With RPBE//r2SCAN+rVV10, we obtain for the reaction O-H* + Hf(NEtMe)4 → O-Hf(NEtMe)3* + HNEtMe (first ligand exchange) on amorphous SiO2 with 4.1×10¹⁴ OH/cm² (1.45 nm² cell) (remark: r2SCAN+rVV10 missed its lab check on barriers; a barrierless path may exist; a lower path may exist; one patch of a glass that a learned potential made) a ΔE‡ (from the adsorbed state) of 0.20 eV, a transition-state energy relative to the separated reactants of 0.69 eV, a reverse barrier from the adsorbed products of 0.77 eV and a ΔE‡_overall, largest rise from any state to a subsequent one, desorption step included of 0.69 eV.

Calculations on the reaction C2H2(g) → C2H2* (addition to dangling bonds; one C atom bonds to each site) at two neighbouring rebonded atoms at a step's foot (bare Si and bare Si) on otherwise H-terminated Si(001)-(2×1) with rebonded SB steps (4.73 nm² cell) with ωB97M-V//r2SCAN+rVV10 (remark: r2SCAN+rVV10 missed its lab check on barriers; a barrierless path may exist) yield a ΔE‡ (from the adsorbed state) of 0.09 eV, a transition-state energy relative to the separated reactants of -0.78 eV, a barrier for the reverse reaction of 2.75 eV and an energetic span of the reaction path (largest rise from any state to a later one) of 0.09 eV.